We ran r2SCAN meta-GGA on tetragonal CdMg2As2 (space group I4_1/acd) (temperature: 300) and found that its largest eigenvalue of κ_lat (r2SCAN, phonon BTE, T = 300 K) is 1.11 W/m·K, its mean κ_lat at room temperature with no phonon–isotope scattering (r2SCAN phonon BTE) is 1.07 W/m·K, its relative weight of four-phonon processes in the scattering of heat-conducting phonons at room temperature (r2SCAN Boltzmann transport) is 11.9 %, its thermal-conductivity-weighted median phonon mean free path at room temperature from r2SCAN BTE calculations is 55.3 nm, its lattice thermal conductivity along the a axis at room temperature from the Boltzmann transport equation with r2SCAN is 1.11 W/m·K and its κL along b at room temperature (r2SCAN, phonon BTE) is 1.11 W/m·K.

We ran r2SCAN meta-GGA on tetragonal Al2ZnGeN4 (space group I-4) (temperature: 300) and found that its largest eigenvalue of κ_lat (r2SCAN, phonon BTE, T = 300 K) is 73.86 W/m·K, its mean κ_lat at room temperature with no phonon–isotope scattering (r2SCAN phonon BTE) is 78.43 W/m·K, its relative weight of four-phonon processes in the scattering of heat-conducting phonons at room temperature (r2SCAN Boltzmann transport) is 2.5 %, its thermal-conductivity-weighted median phonon mean free path at room temperature from r2SCAN BTE calculations is 420.3 nm, its lattice thermal conductivity along the a axis at room temperature from the Boltzmann transport equation with r2SCAN is 70.26 W/m·K and its κL along b at room temperature (r2SCAN, phonon BTE) is 70.26 W/m·K.

When tetragonal Al2HgGeAs4 (space group I-42m) (temperature: 300, grain: 50) is calculated with r2SCAN+rVV10, the largest eigenvalue of κ_lat (r2SCAN, phonon BTE, T = 300 K) is 6.76 W/m·K, the mean κ_lat at room temperature with no phonon–isotope scattering (r2SCAN phonon BTE) is 6.36 W/m·K, the relative weight of four-phonon processes in the scattering of heat-conducting phonons at room temperature (r2SCAN Boltzmann transport) is 18.0 %, the thermal-conductivity-weighted median phonon mean free path at room temperature from r2SCAN BTE calculations is 63.2 nm, the lattice thermal conductivity along the a axis at room temperature from the Boltzmann transport equation with r2SCAN is 6.76 W/m·K and the κL along b at room temperature (r2SCAN, phonon BTE) is 6.76 W/m·K.

When orthorhombic VCuLi2Se2S2 (space group Pmn2_1) is calculated with r2SCAN meta-GGA, the largest eigenvalue of κ_lat (r2SCAN, phonon BTE, T = 300 K) is 4.16 W/m·K.

We ran r2SCAN meta-GGA on tetragonal RhInTeO6 (space group P4_2nm) (temperature: 300) and found that its largest eigenvalue of κ_lat (r2SCAN, phonon BTE, T = 300 K) is 18.35 W/m·K, its mean κ_lat at room temperature with no phonon–isotope scattering (r2SCAN phonon BTE) is 15.96 W/m·K, its relative weight of four-phonon processes in the scattering of heat-conducting phonons at room temperature (r2SCAN Boltzmann transport) is 8.8 %, its thermal-conductivity-weighted median phonon mean free path at room temperature from r2SCAN BTE calculations is 48.9 nm, its lattice thermal conductivity along the a axis at room temperature from the Boltzmann transport equation with r2SCAN is 14.43 W/m·K and its κL along b at room temperature (r2SCAN, phonon BTE) is 14.43 W/m·K.

When Be3Si2O7 (space group P21) (temperature: 300) is calculated with r2SCAN meta-GGA, the largest eigenvalue of κ_lat (r2SCAN, phonon BTE, T = 300 K) is 52.11 W/m·K, the mean κ_lat at room temperature with no phonon–isotope scattering (r2SCAN phonon BTE) is 38.75 W/m·K, the relative weight of four-phonon processes in the scattering of heat-conducting phonons at room temperature (r2SCAN Boltzmann transport) is 3.0 %, the thermal-conductivity-weighted median phonon mean free path at room temperature from r2SCAN BTE calculations is 164.1 nm, the lattice thermal conductivity along the a axis at room temperature from the Boltzmann transport equation with r2SCAN is 34.63 W/m·K and the κL along b at room temperature (r2SCAN, phonon BTE) is 52.11 W/m·K.

We ran r2SCAN meta-GGA on NaGeB3 (space group Pnnm) (temperature: 300) and found that its largest eigenvalue of κ_lat (r2SCAN, phonon BTE, T = 300 K) is 3.23 W/m·K, its mean κ_lat at room temperature with no phonon–isotope scattering (r2SCAN phonon BTE) is 2.91 W/m·K, its relative weight of four-phonon processes in the scattering of heat-conducting phonons at room temperature (r2SCAN Boltzmann transport) is 15.6 %, its thermal-conductivity-weighted median phonon mean free path at room temperature from r2SCAN BTE calculations is 7.2 nm, its lattice thermal conductivity along the a axis at room temperature from the Boltzmann transport equation with r2SCAN is 3.23 W/m·K and its κL along b at room temperature (r2SCAN, phonon BTE) is 1.81 W/m·K.

We ran r2SCAN meta-GGA on 6H-SiC (space group P63mc) and found that its largest eigenvalue of κ_lat (r2SCAN, phonon BTE, T = 300 K) is 420.67 W/m·K.